* a 5-atom Ti cluster on bare tetragonal W2N(001), of the β-Mo2N type: DFT (PBEsol) (remark: the surface is metastable, as it has a lower form; the same calculation in r2SCAN+rVV10 missed its lab check; reactions weren't searched for, so a lower one may exist) energy of the surface-bond-breaking configuration relative to the lowest-energy intact configuration -0.66 eV